## Pt6InAs in P4/mmm
DFT (r2SCAN) results
unscreened Drude plasma energy: 3.03 eV
unscreened plasma energy (minimum over polarisation directions): 2.91 eV
lowest plasmon energy ħω_pl: 20.49 eV
solar-weighted absorptance of an optically thick sample: 40 %
visible light transmittance of a 10 nm film: 13 %
energy width ΔE of the hyperbolic window: 0.00 eV

## Sc8CTe3Se3 in R-3m
DFT (r2SCAN) results
unscreened Drude plasma energy: 2.27 eV
unscreened plasma energy (minimum over polarisation directions): 1.71 eV
lowest plasmon energy ħω_pl: 16.66 eV
Q_LSP (−ε′/ε″) at 633 nm: 0.05
solar-weighted absorptance of an optically thick sample: 57 %
visible light transmittance of a 10 nm film: 58 %

## hexagonal U₂Co₃Ge in P6₃/mmc
DFT (r2SCAN) results
unscreened Drude plasma energy: 2.80 eV
unscreened plasma energy (minimum over polarisation directions): 2.09 eV
lowest plasmon energy ħω_pl: 17.31 eV
solar-weighted absorptance of an optically thick sample: 38 %
visible light transmittance of a 10 nm film: 13 %
energy width ΔE of the hyperbolic window: 0.00 eV

## tetragonal Ca₂Rh₄PdAs₃ in P4̄m2
DFT (r2SCAN) results
unscreened Drude plasma energy: 3.06 eV
unscreened plasma energy (minimum over polarisation directions): 2.41 eV
lowest plasmon energy ħω_pl: 14.47 eV
Q_LSP (−ε′/ε″) at 633 nm: 0.38
solar-weighted absorptance of an optically thick sample: 43 %
visible light transmittance of a 10 nm film: 31 %

## Y4Cu3Ag in Pmmm
DFT (r2SCAN) results
unscreened Drude plasma energy: 5.04 eV
unscreened plasma energy (minimum over polarisation directions): 4.93 eV
lowest plasmon energy ħω_pl: 11.89 eV
Q_LSP (−ε′/ε″) at 633 nm: 0.55
solar-weighted absorptance of an optically thick sample: 39 %
visible light transmittance of a 10 nm film: 51 %

## monoclinic Ni₃CoTe₈ in C2/m
r2SCAN+rVV10 results
unscreened Drude plasma energy: 3.67 eV
unscreened plasma energy (minimum over polarisation directions): 3.17 eV
lowest plasmon energy ħω_pl: 18.46 eV
Q_LSP (−ε′/ε″) at 633 nm: 0.33
solar-weighted absorptance of an optically thick sample: 38 %
visible light transmittance of a 10 nm film: 25 %

## Ba2ZnGa3Sn4 in P-4m2
DFT (r2SCAN) results
unscreened Drude plasma energy: 4.82 eV
unscreened plasma energy (minimum over polarisation directions): 1.37 eV
lowest plasmon energy ħω_pl: 11.58 eV
solar-weighted absorptance of an optically thick sample: 38 %
visible light transmittance of a 10 nm film: 15 %
energy width ΔE of the hyperbolic window: 0.38 eV

## tetragonal V₅Mo₄ in I4/mmm
DFT (r2SCAN) results
unscreened Drude plasma energy: 6.67 eV
unscreened plasma energy (minimum over polarisation directions): 6.36 eV
lowest plasmon energy ħω_pl: 11.29 eV
Q_LSP (−ε′/ε″) at 633 nm: 0.02
solar-weighted absorptance of an optically thick sample: 33 %
visible light transmittance of a 10 nm film: 14 %

## HfPtCuGa in F-43m
DFT (r2SCAN) results
unscreened Drude plasma energy: 3.31 eV
lowest plasmon energy ħω_pl: 14.40 eV
interband absorption onset energy: 0.94 eV
Q_LSP (−ε′/ε″) at 633 nm: 0.26
solar-weighted absorptance of an optically thick sample: 47 %
visible light transmittance of a 10 nm film: 26 %

## tetragonal V₅W₄Al in P4/mmm
DFT (r2SCAN) results
unscreened Drude plasma energy: 3.83 eV
unscreened plasma energy (minimum over polarisation directions): 1.79 eV
lowest plasmon energy ħω_pl: 23.23 eV
Q_LSP (−ε′/ε″) at 633 nm: 0.10
solar-weighted absorptance of an optically thick sample: 37 %
visible light transmittance of a 10 nm film: 19 %

## orthorhombic Y₃Rh₂Sn₇ in Cmmm
DFT (r2SCAN) results
unscreened Drude plasma energy: 3.90 eV
unscreened plasma energy (minimum over polarisation directions): 2.49 eV
lowest plasmon energy ħω_pl: 14.01 eV
solar-weighted absorptance of an optically thick sample: 41 %
visible light transmittance of a 10 nm film: 20 %
energy width ΔE of the hyperbolic window: 0.00 eV

## orthorhombic Ag₆SnBi in Pmm2
DFT (r2SCAN) results
unscreened Drude plasma energy: 4.93 eV
unscreened plasma energy (minimum over polarisation directions): 4.52 eV
lowest plasmon energy ħω_pl: 10.44 eV
Q_LSP (−ε′/ε″) at 633 nm: 0.49
solar-weighted absorptance of an optically thick sample: 33 %
visible light transmittance of a 10 nm film: 21 %

## orthorhombic CaIrZnAl in Amm2
DFT (r2SCAN) results
unscreened Drude plasma energy: 3.71 eV
unscreened plasma energy (minimum over polarisation directions): 2.00 eV
lowest plasmon energy ħω_pl: 14.24 eV
Q_LSP (−ε′/ε″) at 633 nm: 0.39
solar-weighted absorptance of an optically thick sample: 39 %
visible light transmittance of a 10 nm film: 29 %

## tetragonal MgFeRuP₂ in I4̄m2
DFT (r2SCAN) results
unscreened Drude plasma energy: 2.57 eV
lowest plasmon energy ħω_pl: 21.92 eV
solar-weighted absorptance of an optically thick sample: 51 %
visible light transmittance of a 10 nm film: 33 %
average interband dielectric loss factor ε″ over the 800–2500 nm band: 28

## orthorhombic La₂Mg₅Ag₅ in Pmmm
DFT (r2SCAN) results
unscreened Drude plasma energy: 3.95 eV
unscreened plasma energy (minimum over polarisation directions): 3.58 eV
lowest plasmon energy ħω_pl: 9.21 eV
Q_LSP (−ε′/ε″) at 633 nm: 1.0
solar-weighted absorptance of an optically thick sample: 32 %
visible light transmittance of a 10 nm film: 37 %

## tetragonal FeNiPt₂ in I4/mmm
DFT (r2SCAN) results
unscreened Drude plasma energy: 6.11 eV
unscreened plasma energy (minimum over polarisation directions): 6.05 eV
lowest plasmon energy ħω_pl: 23.04 eV
Q_LSP (−ε′/ε″) at 633 nm: 0.09
solar-weighted absorptance of an optically thick sample: 34 %
visible light transmittance of a 10 nm film: 13 %

## trigonal Pa₂H₂SeS in P3̄m1
DFT (r2SCAN) results
unscreened Drude plasma energy: 1.83 eV
unscreened plasma energy (minimum over polarisation directions): 1.09 eV
lowest plasmon energy ħω_pl: 18.26 eV
solar-weighted absorptance of an optically thick sample: 57 %
visible light transmittance of a 10 nm film: 55 %
energy width ΔE of the hyperbolic window: 0.00 eV

## tetragonal Rh₂PtSb in P4/mmm
DFT (r2SCAN) results
unscreened Drude plasma energy: 3.35 eV
unscreened plasma energy (minimum over polarisation directions): 3.22 eV
lowest plasmon energy ħω_pl: 19.48 eV
solar-weighted absorptance of an optically thick sample: 39 %
visible light transmittance of a 10 nm film: 9 %
energy width ΔE of the hyperbolic window: 0.00 eV

## tetragonal Zr₄AlGe in I422
DFT (r2SCAN) results
unscreened Drude plasma energy: 3.18 eV
unscreened plasma energy (minimum over polarisation directions): 3.09 eV
lowest plasmon energy ħω_pl: 16.69 eV
solar-weighted absorptance of an optically thick sample: 45 %
visible light transmittance of a 10 nm film: 26 %
energy width ΔE of the hyperbolic window: 0.00 eV

## trigonal Ba₃YSb₂O₉ in P3̄m1
DFT (r2SCAN) results
unscreened Drude plasma energy: 2.12 eV
unscreened plasma energy (minimum over polarisation directions): 0.54 eV
lowest plasmon energy ħω_pl: 1.21 eV
interband absorption onset energy: 1.93 eV
extent of the optically clear region above the plasmon energy: 0.73 eV
solar-weighted absorptance of an optically thick sample: 80 %

## monoclinic Sr₂Ir₂Zn₃ in C2/m
DFT (r2SCAN) results
unscreened Drude plasma energy: 3.64 eV
unscreened plasma energy (minimum over polarisation directions): 2.51 eV
lowest plasmon energy ħω_pl: 11.65 eV
Q_LSP (−ε′/ε″) at 633 nm: 0.44
solar-weighted absorptance of an optically thick sample: 42 %
visible light transmittance of a 10 nm film: 37 %

## La5Au2Si2 in Cmce
DFT (r2SCAN) results
unscreened Drude plasma energy: 1.99 eV
unscreened plasma energy (minimum over polarisation directions): 1.75 eV
lowest plasmon energy ħω_pl: 12.07 eV
Q_LSP (−ε′/ε″) at 633 nm: 0.26
solar-weighted absorptance of an optically thick sample: 44 %
visible light transmittance of a 10 nm film: 35 %

## tetragonal V₂FeCo₉ in P4/mmm
DFT (r2SCAN) results
unscreened Drude plasma energy: 3.85 eV
unscreened plasma energy (minimum over polarisation directions): 3.31 eV
lowest plasmon energy ħω_pl: 12.18 eV
Q_LSP (−ε′/ε″) at 633 nm: 0.29
solar-weighted absorptance of an optically thick sample: 33 %
visible light transmittance of a 10 nm film: 14 %

## tetragonal La₂Ni₄AlSi₃ in P4̄m2
DFT (r2SCAN) results
unscreened Drude plasma energy: 3.89 eV
unscreened plasma energy (minimum over polarisation directions): 2.41 eV
lowest plasmon energy ħω_pl: 15.06 eV
solar-weighted absorptance of an optically thick sample: 43 %
visible light transmittance of a 10 nm film: 33 %
energy width ΔE of the hyperbolic window: 0.00 eV